Computed values

monoclinic Sn2CrF6 (C2/c) / r2SCAN+U+rVV10 / mean local plus induced spin moment per Cr atom: 4 Bohr magnetons
rhombohedral Al2Au4MgLa (R-3m) / r²SCAN / spectral position of the reflectivity minimum: 450 nm / R_min at the reflectivity dip: 54 %
orthorhombic Ga3YLa (Cmcm) / r²SCAN / CIELAB lightness L*: 72 / CIELAB a* (+ red, − green): 4 / b*: -1 / CIELAB chroma C*: 5
monoclinic ScO2 (scandium dioxide) (C2/m) / r²SCAN / C11: 362 GPa / C12: 139 GPa / C13: 138 GPa / C22: 270 GPa / C23: 137 GPa / C33: 277 GPa